When PtAu3In2 (space group C2/m) is calculated with HSE06 hybrid DFT (remark: doubtful: it includes the strain energy of another functional's geometry), the heat of formation is -0.25 eV per atom. We ran PBEsol+D3 on GaP (space group P42/mnm) (remark: doubtful: it includes the strain energy of another functional's geometry) and found that its heat of formation is -0.29 eV per atom. As measured, GaP (F-43m) has a formation enthalpy of -103.8 kJ/mol (from red phosphorus).